Relaxed structures from a DFT study of interstitial Si near the interface of Si4O5N2 on Si(001)

They can include metastable forms and reference structures, such as a clean host or a free molecule. Learned potentials proposed many of the starting structures, and made any amorphous part.

A periodic cell (H6N22O54Si155, charge +1, net moment 1 μB), relaxed in r2SCAN:
237
Lattice="11.5491 0 0 0 11.5491 0 -0.5436 -0.5228 28.8671" pbc="T T T"
O 10.909 7.304 0.169
O 0.394 11.349 0.297
O 3.303 11.324 0.325
Si 10.3 11.423 0.493
Si 2.192 3.557 0.647
Si 9.293 3.85 0.576
O 5.151 6.024 0.59
Si 4.945 11.254 0.629
Si 4.57 7.534 0.652
Si 5.196 3.285 0.825
Si 9.464 7.45 1.008
Si 2.269 7.584 1.01
Si 1.844 11.349 1.117
Si 9.557 1.79 1.808
O 5.551 8.07 1.839
Si 5.469 5.236 2.035
Si 1.786 5.522 2.014
Si 9.546 9.583 1.956
Si 5.483 1.458 2.134
Si 1.832 1.825 2.227
Si 9.369 5.519 2.233
Si 5.53 9.661 2.286
Si 1.814 9.418 2.373
Si 7.581 1.716 3.261
Si 11.349 1.854 3.407
Si 7.382 5.602 3.419
Si 11.399 5.552 3.421
Si 7.612 9.649 3.386
Si 3.641 5.553 3.498
Si 11.333 9.45 3.506
Si 3.692 1.72 3.626
Si 3.683 9.56 3.735
Si 7.492 3.644 4.731
Si 7.492 7.606 4.7
Si 7.578 -0.072 4.816
Si 11.351 7.491 4.802
Si 11.358 11.441 4.777
Si 3.694 3.68 4.91
Si 11.374 3.697 4.854
Si 3.692 7.504 4.865
Si 3.636 11.442 5.047
Si 9.404 7.52 6.124
Si 1.741 3.675 6.231
Si 5.639 3.663 6.211
Si 9.41 3.692 6.157
Si 1.73 7.523 6.177
Si 5.633 7.545 6.175
Si 1.662 11.426 6.248
Si 5.654 11.416 6.217
Si 9.473 11.432 6.188
Si 5.644 5.618 7.546
Si 9.414 5.621 7.534
Si 1.705 9.462 7.525
Si 5.611 9.467 7.541
Si 9.443 9.46 7.498
Si 1.719 1.772 7.605
Si 5.623 1.757 7.588
Si 9.45 1.784 7.563
Si 1.74 5.62 7.571
Si 3.675 1.741 8.912
Si 7.535 1.748 8.938
Si 3.694 5.623 8.908
Si 7.529 5.62 8.944
Si 11.349 5.623 8.918
Si 3.644 9.479 8.86
Si 7.536 9.46 8.892
Si 11.354 9.467 8.893
Si 11.36 1.768 8.95
Si 3.684 3.666 10.25
Si 3.657 7.584 10.249
Si -0.178 -0.178 10.295
Si 3.658 -0.185 10.269
Si -0.18 3.686 10.283
Si 7.52 3.674 10.27
Si -0.178 7.573 10.27
Si 7.525 7.565 10.286
Si 7.53 11.358 10.287
Si 5.578 -0.196 11.625
Si 1.768 3.647 11.618
Si 9.436 3.637 11.612
Si 5.594 3.676 11.622
Si 5.571 7.64 11.616
Si 9.461 7.591 11.633
Si 1.76 -0.195 11.668
Si 9.451 -0.19 11.659
Si 1.745 7.546 11.652
Si 9.475 5.6 12.852
Si 5.519 5.676 12.864
Si 1.746 1.738 13.028
Si 5.6 1.72 12.965
Si 9.418 1.729 13.016
Si 1.755 5.567 12.956
Si 1.8 9.449 13.078
Si 5.62 9.516 13.106
Si 9.451 9.479 13.082
Si 7.505 5.77 14.048
Si -0.202 5.434 14.252
Si 3.665 5.665 14.336
Si -0.207 1.647 14.377
Si 3.71 1.748 14.351
Si 7.482 1.713 14.376
Si -0.145 9.39 14.412
Si 3.712 9.465 14.519
Si 7.555 9.622 14.517
Si 7.311 3.848 15.279
Si -0.136 7.332 15.561
Si 7.524 7.548 15.59
Si 11.165 3.547 15.744
Si 3.704 3.721 15.689
Si -0.196 -0.249 15.816
Si 3.738 -0.092 15.821
Si 3.725 7.492 15.881
Si 7.616 -0.015 16.061
Si 9.019 3.863 16.762
Si 5.623 4.463 16.832
Si 9.464 7.086 16.79
Si 1.694 3.594 16.864
Si 1.738 0.16 17.033
H 1.72 1.762 17.009
Si 5.773 6.811 16.954
Si 1.66 7.082 17.044
Si 5.578 -0.025 17.326
N 9.269 5.423 17.42
Si 9.67 -0.031 17.486
O 8.311 2.744 17.792
Si 3.035 5.447 18.096
O 1.266 8.245 18.162
O 5.342 10.133 18.225
N 5.646 1.365 18.442
O 6.069 3.965 18.361
N 9.745 7.637 18.429
O 10.254 1.131 18.531
O 2.01 3.736 18.538
O 6.299 6.987 18.5
O 9.458 10.247 18.47
Si 6.91 2.6 18.623
Si 9.67 6.006 18.958
Si 1.837 0.014 19.399
Si 9.369 8.95 19.436
O 11.109 5.443 19.452
N 3.551 -0.057 19.624
O 3.373 8.725 19.584
Si 4.411 9.974 19.573
Si 1.751 8.508 19.684
Si 4.547 1.35 19.814
Si 7.121 7.07 19.901
Si 10.836 1.374 20.044
N 1.025 1.556 19.952
N 7.784 8.675 20.033
O 7.415 2.321 20.122
Si 1.922 3.058 20.102
N 8.463 5.924 20.137
N 1.168 10.107 20.122
N 3.487 2.561 20.596
O 1.292 7.177 20.586
O 7.552 -0.291 20.82
Si 0.415 5.763 20.799
O 10.363 9.08 20.766
O 5.396 9.734 20.828
O 10.569 0.067 20.943
O 10.132 2.567 20.887
O 1.344 4.369 20.939
H 6.11 6.844 20.933
Si 7.003 9.757 21.091
Si -0.144 10.265 21.226
Si 7.057 1.196 21.257
N 5.373 1.189 21.359
Si 9.001 5.669 21.748
N 10.744 5.903 22.027
H 2.9 0.556 22.095
Si 3.892 1.634 22.107
Si 9.254 2.703 22.279
O 8.616 4.182 22.252
O 8.008 1.67 22.47
O 8.088 6.732 22.551
O 7.303 9.295 22.623
O 0.482 10.425 22.715
Si 7.219 7.838 23.337
O 5.634 7.445 23.372
O 10.201 2.459 23.553
O 3.958 2.067 23.67
Si 10.96 6.188 23.727
H 1.191 4.686 23.776
O 10.811 7.771 24.074
Si 0.997 10.925 24.203
H 7.071 4.395 24.336
N 0.858 5.478 24.31
O 3.223 8.112 24.34
O 2.513 -0.044 24.367
O 9.637 5.561 24.446
O 0.067 0.598 24.686
Si 4.7 7.526 24.695
Si 3.58 1.052 24.937
N 7.834 7.765 24.931
Si 10.476 1.7 24.957
N 0.877 9.509 25.144
N 7.105 4.968 25.167
Si 8.38 6.099 25.325
O 4.91 0.278 25.431
O 4.594 6.039 25.373
Si 10.903 8.779 25.352
O 9.788 9.942 25.422
Si 2.196 8.523 25.55
O 9.189 0.945 25.585
N 5.376 8.629 25.829
O 10.958 2.834 25.985
Si 1.346 5.567 25.971
Si 7.056 8.844 26.048
N 7.268 10.565 26.027
O 3.021 1.965 26.145
Si 5.727 5.157 26.167
O 1.801 7.097 26.212
Si 8.894 11.038 26.237
O 2.474 4.485 26.395
Si 5.931 -0.072 26.664
O 10.869 7.936 26.726
O 2.959 9.398 26.661
N 5.094 3.683 26.794
N 8.868 6.165 26.948
Si 3.399 3.303 27.02
N 0.006 5.279 27.018
Si 4.452 9.111 27.181
O 6.489 1.309 27.303
Si -0.4 3.643 27.363
O 6.289 6.046 27.415
Si 10.455 6.53 27.432
O 7.453 8.391 27.563
O 9.23 11.036 27.827
Si 6.08 2.765 27.927
N 5.101 10.546 27.89
Si 7.622 6.802 27.953
O 0.727 2.838 28.184
O 4.368 7.894 28.223
O 9.904 3.628 28.359
O 7.439 3.456 28.467
H 1.207 7.309 28.522
N 3.19 2.994 28.733

A periodic cell (H6N22O54Si155, charge +1, net moment 1 μB), relaxed in r2SCAN:
237
Lattice="11.5491 0 0 0 11.5491 0 -0.5436 -0.5228 28.8671" pbc="T T T"
O 10.91 7.294 0.172
O 3.3 11.326 0.32
O 0.392 11.352 0.298
Si 10.298 11.418 0.495
Si 9.294 3.843 0.564
O 5.14 6.023 0.586
Si 4.564 7.535 0.648
Si 4.941 11.252 0.62
Si 2.192 3.556 0.654
Si 5.193 3.279 0.824
Si 9.464 7.449 1.007
Si 2.264 7.589 1.007
Si 1.842 11.352 1.115
Si 9.555 1.789 1.804
O 5.542 8.069 1.84
Si 5.464 5.235 2.029
Si 1.785 5.527 2.014
Si 9.545 9.583 1.955
Si 5.479 1.454 2.133
Si 1.831 1.826 2.23
Si 9.372 5.514 2.224
Si 5.526 9.662 2.279
Si 1.811 9.423 2.372
Si 7.576 1.721 3.253
Si 11.344 1.86 3.404
Si 7.38 5.606 3.405
Si 11.397 5.559 3.42
Si 7.608 9.655 3.38
Si 3.64 5.562 3.496
Si 11.331 9.458 3.506
Si 3.691 1.724 3.625
Si 3.68 9.568 3.732
Si 7.483 3.651 4.718
Si 7.487 7.612 4.69
Si 7.572 -0.064 4.807
Si 11.345 7.5 4.802
Si 11.352 11.45 4.775
Si 3.689 3.689 4.905
Si 11.367 3.705 4.851
Si 3.688 7.514 4.863
Si 3.631 11.449 5.045
Si 9.397 3.704 6.145
Si 9.394 7.534 6.121
Si 1.656 -0.11 6.244
Si 9.464 -0.103 6.181
Si 1.736 3.685 6.225
Si 5.634 3.676 6.202
Si 1.725 7.536 6.174
Si 5.631 7.559 6.171
Si 5.649 11.43 6.212
Si 5.639 5.63 7.537
Si 9.4 5.631 7.522
Si 1.695 9.477 7.521
Si 5.608 9.484 7.537
Si 9.429 9.48 7.492
Si 1.712 1.786 7.601
Si 5.616 1.773 7.581
Si 9.436 1.801 7.553
Si 1.732 5.631 7.565
Si 3.671 1.763 8.906
Si 7.523 1.769 8.935
Si 11.345 1.794 8.935
Si 3.689 5.636 8.898
Si 7.52 5.637 8.939
Si 11.335 5.631 8.902
Si 3.638 9.5 8.851
Si 7.526 9.493 8.897
Si 11.34 9.489 8.882
Si 3.676 3.685 10.249
Si 3.648 7.601 10.233
Si 11.344 7.585 10.241
Si 3.65 -0.162 10.26
Si 7.518 -0.156 10.305
Si 11.342 -0.148 10.275
Si -0.191 3.705 10.28
Si 7.513 3.692 10.268
Si 7.522 7.59 10.273
Si 1.735 -0.141 11.628
Si 5.554 -0.144 11.643
Si 1.76 3.673 11.617
Si 5.588 3.695 11.62
Si 9.428 3.657 11.611
Si 1.72 7.548 11.604
Si 9.451 7.613 11.624
Si 5.566 7.659 11.598
Si 9.444 -0.148 11.672
Si 9.474 5.625 12.842
Si 5.535 5.703 12.847
Si 1.731 5.6 12.95
Si 1.72 1.764 13.029
Si 5.57 1.765 13.006
Si 9.428 1.768 13.041
Si 1.738 9.476 12.976
Si 5.67 9.536 13.09
Si 9.448 9.502 13.068
Si 7.512 5.777 14.046
Si -0.222 5.453 14.257
Si 3.675 5.673 14.288
Si -0.2 1.728 14.419
Si 7.479 1.728 14.387
Si 3.658 1.834 14.387
Si -0.144 9.431 14.403
Si 3.665 9.476 14.38
Si 7.574 9.628 14.536
Si 7.336 3.861 15.293
Si -0.114 7.376 15.546
Si 7.551 7.545 15.597
Si 3.613 3.808 15.744
Si -0.182 -0.206 15.798
Si 3.765 -0.043 15.84
Si -0.278 3.614 15.827
Si 3.771 7.423 15.94
Si 7.637 -0.012 16.067
Si 2.408 9.414 16.416
Si 9.067 3.858 16.769
Si 5.629 4.429 16.807
Si 9.5 7.078 16.801
H 1.695 1.79 17.027
Si 1.651 6.771 16.979
Si 5.835 6.779 16.979
Si 1.723 0.286 17.054
Si 1.698 4.297 17.073
Si 5.616 -0.059 17.35
N 9.309 5.423 17.434
Si 9.695 -0.042 17.495
O 8.305 2.755 17.794
O 5.383 10.092 18.232
O 1.38 7.647 18.344
O 6.034 3.935 18.352
N 9.787 7.628 18.432
O 10.259 1.116 18.541
N 5.66 1.328 18.45
O 6.31 6.95 18.532
O 9.486 10.224 18.466
Si 6.906 2.59 18.63
O 1.986 3.687 18.571
Si 9.721 6 18.976
Si 1.85 -0.066 19.389
Si 9.393 8.93 19.44
O 11.157 5.447 19.486
N 3.566 -0.13 19.616
O 3.423 8.632 19.595
Si 4.433 9.911 19.572
Si 4.546 1.298 19.816
Si 1.819 8.323 19.752
Si 7.156 7.047 19.921
N 1.05 1.47 19.977
N 7.806 8.656 20.026
N 1.186 9.96 20.044
Si 10.87 1.312 20.057
O 7.405 2.311 20.131
Si 1.93 3.022 20.059
N 8.499 5.91 20.143
N 3.492 2.503 20.585
O 7.563 -0.314 20.807
O 1.363 7.092 20.784
O 10.378 9.008 20.777
O 5.418 9.687 20.83
O 10.605 -0.028 20.908
O 10.144 2.49 20.904
Si 0.449 5.685 20.866
O 1.331 4.274 20.996
H 6.148 6.823 20.955
Si 7.024 9.733 21.088
Si -0.096 10.177 21.192
Si 7.055 1.168 21.256
N 5.373 1.134 21.362
Si 9.012 5.629 21.759
H 2.911 0.503 22.099
Si 3.887 1.596 22.097
N 10.743 5.843 22.056
O 8.608 4.139 22.236
Si 9.254 2.663 22.28
O 8.007 1.63 22.473
O 8.095 6.69 22.564
O 7.329 9.265 22.618
O 0.561 10.37 22.667
Si 7.23 7.811 23.337
O 5.641 7.43 23.372
O 10.189 2.45 23.565
O 3.949 2.045 23.659
Si 10.956 6.152 23.744
H 1.2 4.666 23.784
O 10.799 7.739 24.081
Si 1.013 10.889 24.17
N 0.86 5.453 24.322
O 3.226 8.093 24.336
O 2.52 -0.07 24.375
H 7.074 4.369 24.352
O 9.636 5.526 24.47
O 0.058 0.555 24.623
Si 4.704 7.513 24.692
Si 3.582 1.038 24.931
Si 10.494 1.671 24.947
N 7.835 7.745 24.935
N 0.875 9.483 25.127
N 7.103 4.95 25.178
Si 8.378 6.08 25.335
O 4.919 0.274 25.426
O 4.595 6.028 25.376
Si 10.902 8.755 25.35
O 9.788 9.918 25.428
Si 2.196 8.503 25.544
O 9.211 0.927 25.597
N 5.376 8.621 25.824
O 11.008 2.792 25.978
Si 1.348 5.55 25.977
Si 7.057 8.833 26.045
N 7.272 10.555 26.025
O 3.024 1.95 26.143
Si 5.725 5.146 26.173
O 1.806 7.08 26.217
Si 8.9 11.02 26.239
O 2.474 4.47 26.404
Si 5.936 -0.078 26.659
O 10.875 7.917 26.728
O 2.956 9.385 26.654
N 5.092 3.672 26.797
Si 3.399 3.287 27.02
N 0.003 5.259 27.021
N 8.865 6.154 26.958
Si 4.45 9.106 27.173
O 6.496 1.3 27.305
Si -0.396 3.618 27.353
O 6.286 6.038 27.421
Si 10.455 6.513 27.435
O 7.449 8.384 27.563
O 9.225 11.017 27.831
Si 6.077 2.754 27.928
N 5.098 10.542 27.883
Si 7.618 6.797 27.956
O 0.718 2.827 28.203
O 4.369 7.894 28.222
O 9.884 3.592 28.319
O 7.425 3.456 28.48
H 1.2 7.316 28.522
N 3.186 2.984 28.735

A periodic cell (H6N22O54Si155, charge +1, net moment 1 μB), relaxed in r2SCAN:
237
Lattice="11.5491 0 0 0 11.5491 0 -0.5436 -0.5228 28.8671" pbc="T T T"
O 10.897 7.289 0.157
O 3.288 11.336 0.319
O 0.38 11.363 0.292
Si 10.286 11.428 0.482
Si 9.281 3.846 0.575
O 5.144 6.022 0.6
Si 4.925 11.237 0.644
Si 2.185 3.569 0.668
Si 4.549 7.525 0.662
Si 5.195 3.291 0.842
Si 9.451 7.444 0.995
Si 2.246 7.594 1.001
Si 1.829 11.363 1.111
Si 9.534 1.793 1.802
O 5.511 8.068 1.862
Si 9.521 9.587 1.933
Si 5.457 5.243 2.05
Si 1.759 5.539 2.012
Si 5.462 1.456 2.139
Si 1.811 1.836 2.228
Si 9.348 5.522 2.229
Si 5.494 9.66 2.303
Si 1.789 9.431 2.362
Si 7.558 1.737 3.255
Si 11.323 1.876 3.399
Si 7.365 5.627 3.418
Si 11.374 5.574 3.416
Si 7.59 9.668 3.373
Si 3.614 5.577 3.492
Si 11.305 9.473 3.49
Si 3.667 1.743 3.622
Si 3.644 9.581 3.739
Si 7.463 3.669 4.723
Si 7.466 7.635 4.691
Si 11.323 -0.083 4.762
Si 7.549 -0.049 4.801
Si 11.342 3.722 4.846
Si 11.32 7.518 4.788
Si 3.657 3.709 4.901
Si 3.656 7.527 4.86
Si 3.594 -0.078 5.036
Si 9.378 3.728 6.147
Si 9.376 7.556 6.112
Si 1.621 -0.083 6.235
Si 5.613 -0.091 6.189
Si 9.44 -0.082 6.173
Si 1.705 3.711 6.222
Si 5.602 3.706 6.192
Si 1.693 7.558 6.167
Si 5.6 7.585 6.159
Si 9.41 1.821 7.547
Si 5.604 5.661 7.528
Si 9.377 5.661 7.52
Si 1.662 9.504 7.506
Si 5.564 9.517 7.509
Si 9.408 9.499 7.479
Si 1.675 1.812 7.594
Si 5.574 1.801 7.558
Si 1.698 5.66 7.561
Si 3.6 9.532 8.834
Si 7.486 9.524 8.846
Si 3.634 1.792 8.892
Si 7.48 1.802 8.901
Si 11.315 1.818 8.938
Si 3.654 5.675 8.892
Si 7.486 5.675 8.922
Si 11.308 5.674 8.907
Si 11.316 9.522 8.876
Si 3.616 -0.132 10.242
Si 7.48 -0.13 10.243
Si 3.642 3.719 10.231
Si 7.468 3.723 10.237
Si 3.601 7.643 10.226
Si 7.447 7.642 10.234
Si 11.327 -0.123 10.283
Si 11.321 3.739 10.27
Si 11.321 7.634 10.251
Si 5.542 -0.165 11.587
Si 1.724 -0.13 11.647
Si 9.388 -0.083 11.622
Si 1.725 3.71 11.599
Si 5.553 3.725 11.601
Si 9.376 3.712 11.582
Si 1.696 7.61 11.635
Si 5.509 7.695 11.594
Si 9.374 7.719 11.557
Si 9.339 5.73 12.73
Si 5.438 5.729 12.84
Si 5.599 1.744 12.914
Si 1.676 5.632 12.936
Si 1.738 1.802 13.007
Si 9.402 1.82 13.012
Si 9.347 9.595 13.027
Si 1.747 9.52 13.058
Si 5.555 9.564 13.094
Si 7.424 5.861 14.015
Si 11.187 5.614 14.099
Si 3.727 1.745 14.298
Si 3.588 5.667 14.326
Si -0.246 9.574 14.32
Si -0.201 1.789 14.37
Si 7.455 1.762 14.363
Si 3.65 9.482 14.522
Si 7.484 9.687 14.514
Si 7.241 3.919 15.209
Si 11.245 7.532 15.416
Si 3.841 3.679 15.607
Si 10.999 3.772 15.577
Si 7.426 7.61 15.595
Si -0.229 -0.117 15.8
Si 3.733 -0.059 15.815
Si 3.659 7.481 15.87
Si 7.588 0.044 16.072
Si 8.923 3.914 16.685
Si 5.668 4.483 16.82
Si 9.385 7.137 16.765
Si 1.505 7.166 16.803
Si 1.733 0.191 17.022
H 1.634 1.843 16.995
Si 5.707 6.83 16.98
Si 0.751 4.94 17.094
Si 2.296 3.385 17.257
Si 5.559 0.013 17.357
N 9.183 5.466 17.382
Si 9.665 0.018 17.503
O 8.28 2.754 17.726
O 1.289 8.104 18.136
O 5.338 10.132 18.197
O 6.074 3.962 18.354
N 9.749 7.642 18.403
O 9.486 10.254 18.444
N 5.642 1.36 18.517
O 6.223 6.995 18.531
O 10.272 1.155 18.561
Si 6.916 2.593 18.627
O 2.847 3.163 18.758
Si 9.627 6.013 18.926
Si 1.875 -0.024 19.409
O 11.045 5.409 19.45
Si 9.383 8.955 19.414
O 3.394 8.686 19.539
Si 1.776 8.436 19.64
Si 4.43 9.943 19.558
N 3.579 -0.091 19.662
Si 4.586 1.308 19.948
Si 7.105 7.069 19.901
N 1.089 1.494 19.988
N 7.801 8.656 20.003
Si 10.903 1.362 20.065
O 7.493 2.292 20.1
N 8.44 5.915 20.119
N 1.184 10.042 20.069
Si 2.111 2.923 20.219
O 1.322 7.1 20.539
O 10.375 9.061 20.747
O 7.657 -0.345 20.776
O 1.395 4.314 20.786
Si 0.435 5.693 20.754
O 5.433 9.703 20.798
O 10.612 0.039 20.937
O 10.232 2.568 20.914
N 3.54 2.373 20.952
H 6.119 6.862 20.96
Si 7.038 9.735 21.07
Si 7.179 1.142 21.233
Si -0.109 10.229 21.202
N 5.518 1.083 21.423
Si 9.012 5.645 21.721
N 10.771 5.847 22.003
O 8.629 4.154 22.218
H 3.293 0.159 22.306
Si 4.064 1.404 22.294
Si 9.324 2.701 22.279
O 8.132 1.609 22.444
O 8.109 6.707 22.542
O 7.323 9.268 22.604
O 0.539 10.382 22.687
Si 7.232 7.813 23.325
O 5.644 7.429 23.371
O 10.239 2.504 23.583
Si 10.966 6.152 23.707
O 4.031 1.963 23.808
H 1.201 4.654 23.781
O 10.805 7.738 24.045
Si 0.985 10.882 24.201
H 7.057 4.373 24.317
N 0.861 5.449 24.307
O 3.227 8.088 24.342
O 9.641 5.53 24.432
O 2.478 -0.076 24.46
O 0.027 0.548 24.64
Si 4.705 7.502 24.693
N 7.841 7.737 24.922
Si 10.475 1.677 24.954
Si 3.569 0.976 25.05
N 0.866 9.465 25.138
N 7.101 4.937 25.155
Si 8.381 6.065 25.312
Si 10.89 8.738 25.332
O 4.593 6.009 25.36
O 9.784 9.911 25.412
O 4.883 0.173 25.518
O 9.173 0.921 25.554
Si 2.195 8.494 25.553
N 5.379 8.596 25.837
O 10.968 2.77 26.018
Si 1.346 5.537 25.969
Si 7.06 8.812 26.044
N 7.271 10.534 26.04
O 3.013 1.908 26.241
Si 5.723 5.125 26.158
O 1.806 7.065 26.215
Si 8.895 11.016 26.221
O 2.47 4.448 26.385
Si 5.943 -0.12 26.718
O 10.857 7.892 26.702
O 2.961 9.37 26.665
N 5.088 3.656 26.796
N 8.862 6.122 26.937
Si 3.394 3.286 27.048
N 0.003 5.247 27.014
Si 4.453 9.079 27.189
O 6.482 1.277 27.337
Si -0.398 3.614 27.375
O 6.282 6.017 27.405
Si 10.446 6.494 27.423
O 7.463 8.357 27.555
O 9.235 11.041 27.81
Si 6.074 2.746 27.936
Si 7.617 6.767 27.942
N 5.115 10.493 27.931
O 0.732 2.825 28.203
O 4.364 7.859 28.224
O 9.906 3.619 28.372
O 7.437 3.446 28.452
H 1.19 7.324 28.512
N 3.187 3.019 28.764

A periodic cell (H6N22O54Si155, charge +2), relaxed in r2SCAN:
237
Lattice="11.5491 0 0 0 11.5491 0 -0.5436 -0.5228 28.8671" pbc="T T T"
O 10.908 7.307 0.171
O 3.301 11.331 0.331
O 0.391 11.355 0.305
Si 10.296 11.429 0.492
Si 2.191 3.56 0.648
Si 9.291 3.855 0.573
O 5.149 6.028 0.594
Si 4.944 11.259 0.625
Si 4.57 7.539 0.652
Si 5.196 3.288 0.824
Si 9.461 7.454 1.005
Si 2.268 7.59 1.006
Si 1.841 11.354 1.119
Si 9.552 1.796 1.81
O 5.547 8.075 1.844
Si 5.467 5.24 2.037
Si 1.784 5.529 2.016
Si 9.54 9.588 1.955
Si 5.482 1.463 2.138
Si 1.829 1.832 2.232
Si 9.368 5.524 2.234
Si 5.526 9.666 2.289
Si 1.809 9.42 2.375
Si 7.578 1.722 3.262
Si 11.344 1.861 3.407
Si 7.381 5.609 3.419
Si 11.396 5.561 3.422
Si 7.609 9.658 3.387
Si 3.638 5.559 3.499
Si 11.326 9.46 3.505
Si 3.689 1.724 3.627
Si 3.675 9.566 3.737
Si 7.488 3.651 4.731
Si 7.489 7.615 4.7
Si 7.574 -0.064 4.817
Si 11.348 7.502 4.804
Si 11.352 11.449 4.78
Si 3.689 3.687 4.911
Si 11.37 3.706 4.855
Si 3.688 7.511 4.867
Si 3.631 11.447 5.049
Si 9.398 7.533 6.128
Si 9.467 -0.107 6.191
Si 1.735 3.682 6.229
Si 5.635 3.67 6.21
Si 9.406 3.701 6.156
Si 1.724 7.534 6.178
Si 5.629 7.552 6.175
Si 1.655 11.435 6.249
Si 5.649 11.424 6.216
Si 5.639 5.626 7.543
Si 9.409 5.631 7.53
Si 1.698 9.474 7.528
Si 5.606 9.476 7.54
Si 9.436 9.474 7.504
Si 1.714 1.781 7.605
Si 5.618 1.764 7.586
Si 9.445 1.795 7.564
Si 1.735 5.629 7.568
Si 3.671 1.751 8.909
Si 7.529 1.759 8.935
Si 11.355 1.779 8.949
Si 3.687 5.632 8.903
Si 7.522 5.628 8.939
Si 11.342 5.632 8.914
Si 3.639 9.49 8.858
Si 7.524 9.474 8.898
Si 11.347 9.478 8.898
Si 3.679 3.676 10.244
Si 3.65 7.595 10.242
Si -0.184 -0.161 10.299
Si 3.654 -0.17 10.267
Si 7.52 -0.173 10.293
Si -0.186 3.698 10.279
Si 7.512 3.684 10.266
Si -0.187 7.58 10.268
Si 7.519 7.573 10.281
Si 5.567 -0.172 11.632
Si 9.427 3.642 11.606
Si 1.763 3.659 11.612
Si 5.585 3.692 11.62
Si 1.737 7.557 11.642
Si 9.45 7.595 11.633
Si 5.563 7.656 11.607
Si 1.759 -0.183 11.667
Si 9.443 -0.184 11.662
Si 1.748 5.581 12.945
Si 9.467 5.598 12.852
Si 5.517 5.693 12.854
Si 5.582 1.748 12.984
Si 9.402 1.738 13.011
Si 1.735 1.756 13.028
Si 1.798 9.46 13.07
Si 5.628 9.533 13.095
Si 9.452 9.48 13.083
Si 7.492 5.784 14.05
Si -0.207 5.437 14.243
Si 3.659 5.705 14.325
Si -0.221 1.641 14.366
Si 7.471 1.728 14.389
Si 3.686 1.764 14.372
Si -0.14 9.38 14.409
Si 3.72 9.489 14.492
Si 7.556 9.633 14.517
Si 7.27 3.868 15.285
Si -0.113 7.321 15.565
Si 7.544 7.558 15.59
Si 11.114 3.543 15.721
Si 3.646 3.782 15.705
Si -0.208 -0.254 15.81
Si 3.745 -0.085 15.823
Si 3.758 7.538 15.86
Si 7.616 -0.009 16.064
Si 8.981 3.871 16.77
Si 9.484 7.085 16.795
Si 1.619 3.441 16.858
Si 5.594 4.5 16.878
Si 1.736 0.095 17.024
H 1.722 1.747 17.008
Si 5.79 6.85 16.962
Si 1.731 7.036 16.998
Si 5.584 -0.026 17.333
N 9.276 5.422 17.423
Si 9.666 -0.036 17.489
O 8.296 2.742 17.794
Si 3.097 5.303 18.076
O 1.324 8.126 18.175
O 5.35 10.128 18.221
N 5.641 1.366 18.444
O 6.07 3.971 18.38
N 9.759 7.635 18.43
O 10.25 1.132 18.524
O 2.033 3.711 18.508
O 6.304 7.004 18.509
O 9.467 10.241 18.471
Si 6.903 2.598 18.637
Si 9.68 6.005 18.964
Si 1.846 -0.014 19.398
O 11.123 5.441 19.449
Si 9.379 8.945 19.441
N 3.557 -0.073 19.62
O 3.398 8.703 19.586
Si 4.426 9.96 19.575
Si 1.78 8.466 19.692
Si 4.55 1.335 19.822
N 1.031 1.539 19.925
Si 7.131 7.072 19.913
Si 10.838 1.36 20.04
N 7.796 8.674 20.037
O 7.413 2.318 20.13
Si 1.928 3.034 20.102
N 8.471 5.922 20.138
N 1.178 10.069 20.099
N 3.492 2.548 20.591
O 1.324 7.143 20.603
O 7.562 -0.292 20.82
Si 0.42 5.746 20.807
O 10.376 9.061 20.768
O 5.411 9.731 20.828
O 10.59 0.043 20.925
O 10.14 2.549 20.888
O 1.348 4.346 20.92
H 6.115 6.841 20.938
Si 7.017 9.756 21.099
Si -0.126 10.242 21.221
Si 7.062 1.19 21.267
N 5.375 1.177 21.363
Si 9.005 5.664 21.753
N 10.75 5.891 22.029
H 2.9 0.552 22.092
Si 3.897 1.626 22.115
O 8.619 4.174 22.243
Si 9.261 2.698 22.283
O 8.015 1.664 22.477
O 8.091 6.731 22.547
O 7.315 9.294 22.628
O 0.512 10.418 22.7
Si 7.224 7.835 23.341
O 5.639 7.447 23.372
O 10.211 2.462 23.553
O 3.961 2.064 23.673
Si 10.963 6.183 23.732
H 1.155 4.647 23.804
O 10.815 7.767 24.073
Si 1.005 10.92 24.198
H 7.071 4.389 24.34
N 0.86 5.471 24.312
O 3.226 8.113 24.338
O 2.52 -0.047 24.367
O 9.634 5.557 24.441
O 0.069 0.592 24.668
Si 4.703 7.527 24.694
Si 3.583 1.05 24.943
N 7.838 7.762 24.933
Si 10.485 1.696 24.955
N 0.878 9.507 25.14
N 7.104 4.965 25.169
Si 8.38 6.095 25.327
O 4.916 0.28 25.434
O 4.595 6.04 25.372
Si 10.905 8.777 25.352
O 9.79 9.94 25.421
Si 2.198 8.522 25.549
O 9.196 0.944 25.582
N 5.378 8.63 25.829
O 10.971 2.829 25.984
Si 1.347 5.565 25.974
Si 7.059 8.844 26.049
N 7.272 10.565 26.029
O 3.021 1.963 26.148
Si 5.726 5.157 26.167
O 1.801 7.096 26.209
Si 8.898 11.038 26.234
O 2.474 4.484 26.399
Si 5.936 -0.07 26.666
O 10.87 7.934 26.725
O 2.96 9.396 26.662
N 5.093 3.683 26.795
N 8.869 6.162 26.95
Si 3.399 3.303 27.021
N 0.007 5.277 27.022
Si 4.454 9.112 27.18
O 6.494 1.31 27.308
Si -0.399 3.64 27.362
O 6.287 6.047 27.417
Si 10.456 6.529 27.434
O 7.455 8.392 27.564
O 9.232 11.04 27.826
Si 6.08 2.766 27.926
N 5.101 10.549 27.891
Si 7.621 6.802 27.952
O 0.725 2.837 28.19
O 4.372 7.899 28.227
O 9.901 3.622 28.355
O 7.434 3.463 28.472
H 1.204 7.319 28.52
N 3.189 2.996 28.736
